LAK on r2SCAN geometries run on a-In-Zn-O (cation ratio In:Zn = 1:3), O atom (bonded to 3 In and 1 Zn at 1.99 to 2.36 Å), non-defective cell, melt-quench realization 4 (remark: such values missed their lab check; a learned potential made the glass; the sign means little, as η is near 1) finished: nuclear quadrupole coupling constant C_Q of ¹⁷O = -1.98 MHz
B2GP-PLYP-D3(BJ)//ωB97X-D3(BJ) run on gas-phase dissociation Ni(CO)2(CNMe) → Ni(CO)(CNMe) + CO, CNMe: methyl isocyanide (remark: not checked against measurements) finished: bond strength (BDE, 0 K) = 1.74 eV